First-principles data

With GGA-PBEsol, we obtain for SnPbGe2Si8 in P1 (+2.4% biaxial strain in the (010) plane) a lowest q = 0 optical phonon frequency ν<sub>opt</sub> (minus sign if imaginary) of 56.89 1/cm.
Calculations on Pd<sub>2</sub>Ta<sub>5</sub> in I4/mmm, No. 139 (under biaxial strain of +0.8% in the (001) plane) with GGA-PBEsol (remark: without LO-TO splitting) yield a highest optical phonon frequency at Γ of 188 1/cm.
Calculations on Hf<sub>2</sub>Ta<sub>3</sub>Ti<sub>6</sub>Zr in Cmmm, No. 65 with GGA-PBEsol yield a cell volume per atom of 18.2 Å³ per atom.
With GGA-PBEsol, we obtain for PdRhTi<sub>4</sub> in P4/mmm, No. 123 a formation energy from the elements of -0.55 eV/atom.
With HSE, we obtain for Co<sub>2</sub>SiTi in Fm-3m, No. 225 (remark: without LO-TO splitting) a highest optical phonon frequency at Γ of 315 1/cm.
With HSE, we obtain for CuIn<sub>4</sub>Ni in I422, No. 97 (remark: doubtful) a N(E) within ~0.2 eV of E<sub>F</sub> of 0.347 states/eV per atom.
Calculations on VZn3 in Cmcm with r²SCAN yield a mass density of 7.350 g/cc, an average nearest-neighbor distance ⟨d<sub>NN</sub>⟩ of 2.579 Å, a lattice parameter along the a axis of 5.421 Å, a unit-cell parameter b of 9.629 Å, a c of 4.277 Å and a smallest separation between any zinc atom and another atom of 2.580 Å.
With LDA, we obtain for CNSi<sub>2</sub>Zr<sub>4</sub> in P-3m1, No. 164 (under biaxial strain of -0.75% in the (0001) plane) a cell volume per atom of 15.0 Å³ per atom.
With GGA-PBEsol, we obtain for CoV<sub>2</sub> in I4/mcm, No. 140 (remark: without LO-TO splitting) a highest optical phonon frequency at Γ of 395 1/cm.
With LDA, we obtain for RuZn<sub>3</sub> in P6<sub>3</sub>/mmc, No. 194 a N(E) within ~0.2 eV of E<sub>F</sub> of 0.404 states/eV per atom.
Calculations on BInTi<sub>3</sub> in Pm-3m, No. 221 with r²SCAN yield a cell volume per atom of 16.1 Å³ per atom.
Calculations on MoZr<sub>2</sub> in P-3m1, No. 164 with HSE yield a calculated energy gap of 0.00 eV.